{"formula": "AlFe3Mn", "sg": "P21/c, monoclinic", "case": "(12-3) slab", "xc": "r2SCAN meta-GGA", "surface energy [J/m2]": 2.11}
{"formula": "Ba3InB3O9", "sg": "R-3, rhombohedral", "xc": "r2SCAN meta-GGA", "volume per atom [A^3/atom]": 13.8}
{"formula": "MnGa2Se4", "sg": "I-4", "xc": "r2SCAN meta-GGA", "mass per unit volume [g/cm3]": 4.81, "energy above the lowest-energy combination of other phases [meV atom⁻¹]": -16, "atomisation energy per atom [eV atom⁻¹]": 3.51}
{"formula": "Cs2Na4Zn2O5", "sg": "P42/mnm", "xc": "r2SCAN+rVV10", "bulk modulus K [GPa]": 48}
{"formula": "WAl6Ge", "sg": "Pm-3", "xc": "r2SCAN meta-GGA", "bulk modulus K [GPa]": 125}
{"formula": "VZn2O4", "sg": "P4122, tetragonal", "xc": "r2SCAN meta-GGA", "formation energy per atom [eV atom⁻¹]": -2.04}
{"formula": "Ga5Mn2Sc", "sg": "P4/mmm, tetragonal", "xc": "r2SCAN meta-GGA", "bulk modulus K [GPa]": 84}
{"formula": "LiMoO5P", "sg": "P-1, triclinic", "xc": "r2SCAN+U", "bulk modulus K [GPa]": 91}